Simulation summary

ωB97M-V/SMD//B3LYP-D4 with no outer waters run on aqueous conversion of [Ti(C6H6NO6)(OH)(H2O)] (distorted octahedral, singlet, ligand bound by 1 amine N and 3 carboxyl O) to [Ti(C6H6NO6)(OH)(H2O)2] (pentagonal bipyramidal, singlet, ligand bound by 1 amine N and 3 carboxyl O), balanced by liquid water; ligand, in any protonation state: nitrilotriacetate (remark: not checked against measurements) finished: standard Gibbs energy change at 25 °C = 19.7 kJ/mol
GGA-PBEsol run on wurtzite Al0.75Sc0.25N with Mg on 4.17% of the cation sites and Hf on 4.17% of the cation sites, stress-free, one quasi-random Al32Sc12Hf2Mg2N48 cell (remark: not checked against measurements) finished: lattice constant a = 3.261 Å, lattice constant c = 4.990 Å
RPBE run on single Ni vacancy on Al-terminated NiAl(100) (CsCl type), ideal cut, lowest-energy termination (remark: the same calculation in r2SCAN missed its lab check on pure metals' adatoms; this ideal face wouldn't be stable in equilibrium) finished: migration barrier = 0.81 eV, activation energy of diffusion, formation plus migration (stoichiometric crystal at 300 °C) = 1.14 eV
r²SCAN run on α-Al2O3, La at the Al position paired with H in an interstitial position (La_Al–H_i), charge -1, atom: Al with 1 H at 1.70 Å and 6 O at 1.85 to 2.20 Å, 1.7 Å from the defect finished: Bader charge of Al (ground state) = 2.50 e, change in the Bader charge of Al (from the perfect crystal) = -0.01 e
r²SCAN run on cubic TaC (tantalum carbide) (Fm-3m), interstitial Ag diffusion finished: Bader charge of Ag (at the transition state) = -0.03 e, magnetic moment of Ag (at the transition state) = 0.0 μB, relaxation volume (at the transition state) = 26.9 Å³, shortest Ag-C distance (at the transition state) = 1.96 Å, shortest Ag-Ta distance (at the transition state) = 2.28 Å
r2SCAN on HSE06 geometries run on cubic Y2O3 (Ia-3), F on O's site, charge 0, spin 1/2, about C1 symmetry, nucleus: Y with 6 O at 2.28 to 2.34 Å, 3.71 Å from the atom with the most spin (remark: this charge is never the stable one) finished: net spin on the atom (in its Voronoi cell) = 0.115 electrons
HSE06 on r2SCAN+rVV10 geometries run on Sn-substituted Pbcn HfO2 (3.12% of cation sites) containing uncompensated O-site vacancies on 1.56% of O sites, stress-free, one quasi-random Hf31SnO63 cell (remark: not checked against measurements) finished: energy relative to the polar Pca21 phase = -0.5 meV per formula unit
PBEsol on HSE06 geometries run on 4H-SiC, F at the C position (F_C), 4H polytype, charge +2, spin 1/2, on the quasi-cubic site of C, about Cs symmetry, nucleus: F with 2 Si at 1.87 to 1.90 Å, part of the defect, 2.5 Å from the atom with the most spin (remark: this charge is never the stable one; in a test radical the isotropic part was over 25% off the all-electron value) finished: isotropic ¹⁹F hyperfine coupling a = 1858 MHz, axial ¹⁹F hyperfine coupling b (A∥ = a + 2b) = 43.9 MHz
harmonic transition-state theory on r2SCAN+rVV10//rev-vdW-DF2 run on decomposition of chemisorbed or physisorbed AlFI3 to surface-bound AlI3 and F on Al/Rh-terminated RhAl(110) (remark: the same calculation in rev-vdW-DF2 missed its lab check on barriers; only an estimate, as no saddle converged; further bonds break past the saddle) finished: log10 of the backward rate constant in s⁻¹ (300 °C, per site at unit coverages) = 11.2
harmonic transition-state theory on optB88-vdW//rev-vdW-DF2 run on *SiClI3 → *SiI3 + *Cl on NiSi2(111) (Si-terminated) (remark: the same calculation in rev-vdW-DF2 missed its lab check on barriers; a lower path, on which other bonds change too, may exist) finished: log10 of the forward rate constant in s⁻¹ (200 °C) = 6.0, log10 of the forward rate constant in s⁻¹ (300 °C) = 7.3, log10 of the forward rate constant in s⁻¹ (400 °C) = 8.2, log10 of the backward rate constant in s⁻¹ (300 °C, per site at unit coverages) = -3.9, log10 of the reaction probability per collision from the gas (300 °C) = -3.1
r²SCAN run on amorphous InGaZnO_x (In/Ga/Zn molar ratio 3/1/1), O atom (bonded to 2 In, 1 Ga and 1 Zn; 3.28 Å from the defect) at interstitial H (charge +1; as a hydroxyl; nearest metals In at 2.6 Å, In at 2.7 Å, In at 2.8 Å, Ga at 2.8 Å and In at 3.0 Å) (remark: such values missed their lab check; a learned potential made the glass) finished: quadrupole coupling C_Q of ¹⁷O = 1.97 MHz, field-gradient asymmetry η = 0.47
rev-vdW-DF2 run on single Sc adatom on a free-standing pristine 1H-TaS2 monolayer, where it lands finished: Bader charge of Sc = 1.58 e, Hirshfeld moment of Sc = 0.00 μB, net spin moment = 0 μB, shortest Sc-S distance = 2.33 Å, shortest Sc-Ta distance = 3.27 Å